1. NaBeP (P63/mmc): DD-RSH-CAM computed excess of the least direct gap over the band gap by DD-RSH-CAM 0.31 eV
2. BaNiTeO6 (P312), element: Li: r2SCAN+U computed band gap once filled with Li 0.95 eV
3. indium metaphosphate (InP3O9) (Cc): DFT (r2SCAN) net moment 0.00 μB per atom
4. TlBiCdTe3 (P63mc): r2SCAN+rVV10 energy of formation -0.37 eV per atom
5. CaHgF4 (I41/amd): r2SCAN+rVV10 energy of formation -2.97 eV per atom
6. RaSrAt4 (P21/m): r2SCAN+rVV10 energy of formation -1.71 eV per atom
7. CeCo2Ni3 (Cmmm): DFT (r2SCAN) energy of formation -0.14 eV per atom
8. K2MnBi2 (Ibam): DFT (r2SCAN) net moment 0.60 μB per atom